Simulation summary

[r2SCAN] MgGa2Te4 (R3): calculated least direct gap = 1.78 eV
[HSE06] Rb2Ba22Si8O39 (P4/m): calculated band gap = 3.53 eV
[r2SCAN+D4] (CH4)(S8) (P4/n): net moment = 0.00 μB per atom
[r2SCAN] Ru3Al2Ge2 (I4/mmm): net moment = 0.00 μB per atom